CuIn0.733Sc0.267O2 in R-3m, random alloy
functional: DFT-r2SCAN
mixing energy: 11.8 meV/atom
interaction parameter: 0.242 eV per shared site
density: 5.92 g/cm³
volume above Vegard's law: 0.2 %

(10-14) MgCdSeS surface in R3m, #160, Cd-terminated, with Se beneath, from the bulk band edges
functional: r2SCAN+rVV10
ionization potential: 5.57 eV